When Ca-doped m-ZrO₂ (P21/c), 9.38 cat% Ca, with 4.69% compensating O vacancies (stress-free, one quasi-random Zr29Ca3O61 cell) is calculated with r²SCAN+rVV10, the mean Bader charge of Ca is 1.59 e, the mean Bader charge of Zr is 2.67 e and the mean Bader charge of O is -1.35 e.
When gaseous IrO2Cl2⁺ (singlet, cation of: dichlorodioxoiridium) is calculated with B2GP-PLYP-D3(BJ)//ωB97X-D3(BJ), the electronic energy of the triplet relative to the singlet is 1.13 eV.